Calculated properties

We ran r2SCAN on a (100)-oriented film of BaPt4Si4 (about 13 Å thick (on the ordered crystal's own axes), with Cu for the outermost Pt) and found that its theoretical band gap is 0.0 eV.
We ran PET-MAD-S 1.6 (machine-learned potential) on orthorhombic TaNb2 in Cmmm, orthorhombic and found that its volume is 18 Å³ per atom.
We ran r2SCAN+D3(BJ) on monoclinic TaSnSe4 in C2/m, monoclinic and found that its theoretical band gap is 0.0 eV.
When monoclinic CuAl2Se3I in Cm, monoclinic is calculated with r2SCAN, the energy of formation is -0.8 eV per atom.
We ran MACE-MPA-0 (machine-learned potential) on a (100)-oriented tetragonal ZrPt7Si2 surface in I4/mmm, tetragonal (4.0 Å film) and found that its surface energy is 1.7 J/m².
We ran rev-vdW-DF2 on monoclinic NbPt2S3Te3 in Cm, monoclinic and found that its energy of formation is -0.4 eV per atom.
When a (100)-oriented film of HfTi2O (about 9 Å thick (on the ordered crystal's own axes), with Ge for the outermost Ti) is calculated with HSEsol+SOC, the density of states within about 0.2 eV of the Fermi level is 0.438 states/eV per atom.
We ran PET-MAD-S 1.6 (machine-learned potential) on a (110)-oriented tetragonal PdAl4Si surface in I4_1/amd, tetragonal (6.3 Å film) and found that its surface energy is 1.2 J/m².
When trigonal HfZr2Co3 in P-3m1, trigonal is calculated with r2SCAN (remark: doubtful), the volume is 16 Å³ per atom.
When a (100)-oriented tetragonal YZrAs surface in I4/mmm, tetragonal (6.1 Å film) is calculated with r2SCAN, the mean distance to the nearest neighbour is 2.893 Å, the distance between the film's outermost nuclei is 4.486 Å and the shortest distance between two atoms is 2.821 Å.
When an Al_Ir× center (8-fold site) in tetragonal TaIr5Al4 in P4/mmm, tetragonal (40-atom cell) is calculated with PBEsol, the density of states within about 0.4 eV of the Fermi level is 0.248 states/eV per atom.
We ran HSE06 on a (010)-oriented monoclinic Sr2ScBiO6 surface in P2_1/c, monoclinic (8.7 Å film) and found that its mean distance to the nearest neighbour is 2.096 Å, its distance between the film's outermost nuclei is 7.880 Å and its shortest distance between two atoms is 1.873 Å.
We ran PBEsol on Ti8ZnSb2 in C2/m and found that its lowest optical phonon at the zone centre (negative if imaginary) is 85.16 cm⁻¹.
We ran HSE06 on a (101)-oriented tetragonal W3RuIr2 surface in P4/mmm, tetragonal (5.4 Å film) and found that its theoretical band gap is 0.0 eV.
When the (100) surface of CdC4N2H4Cl2 in C2/m (5.8 Å film) is calculated with r2SCAN, the electron affinity is 4.1 eV.
We ran PET-OMat-S+D3(BJ) (machine-learned potential) on monoclinic Ba3Zn2NiO6 in C2, monoclinic and found that its volume is 17 Å³ per atom.